compound & symmetry & theory & shear modulus [GPa] & Young's modulus (Y) [GPa] & measured \\
\hline
Fe7Ni5 & Cmmm & r²SCAN & 63 & 171 & - \\
YCuTe2 & P2/m, #10 & r²SCAN & 22 & 57 & - \\
NaCl-type CsF & - & r2SCAN+rVV10 & 11 & 30 & shear modulus 9.61 GPa (NaCl structure, polycrystal, 298 K, Voigt-Reuss-Hill average of single-crystal constants, from single-crystal elastic constants), Young's modulus 25.41 GPa (NaCl structure, polycrystal, 298 K, Voigt-Reuss-Hill average of single-crystal constants, from single-crystal elastic constants) \\
BiGaO3 & Pcca, #54 & r2SCAN+rVV10 & 45 & 117 & - \\
KBaCu & P-3m1 & r²SCAN & 3.3 & 9 & - \\
TbCu(SO4)(OH)3 & Pnma & r2SCAN+U & 39 & 101 & - \\
KFeH4P4O14 & P-1, #2 & r2SCAN+U+rVV10 & 26 & 63 & - \\
Fe3Ga2Si4 & Cmcm & r²SCAN & 117 & 290 & - \\
BiCrTeO6 & P-31c, #163 & r²SCAN & 71 & 185 & - \\
Hg2SnSiP4 & I-4 & r²SCAN & 37 & 96 & - \\
MoNi4As2 & P4_2/mnm, #136 & r²SCAN & 61 & 168 & - \\
MnGaB & Cmmm, #65 & r²SCAN & 92 & 222 & - \\
PdTe5 & P2/m, #10 & r²SCAN & 18 & 47 & - \\
Zr3P & Cmcm, #63 & r²SCAN & 55.9 & 146 & - \\
zinc-blende GaBi & - & r2SCAN+D4 & 24 & 61 & - \\
VMnCoGa & P-43m, #215 & r²SCAN & 96 & 217 & - \\